DFT results

CoNi12Au3 (P4/mmm, no. 123) by r2SCAN => density of states within about 0.4 eV of the Fermi level 1.165 states/eV per atom, spin polarisation near the Fermi level -73.40 %, largest spin moment on one atom 2.126 μB
ZnAl2GeN4 (I-42m) by RPA@r²SCAN (remark: doubtful: it includes the strain energy of another functional's geometry) => formation energy -1.0 eV/atom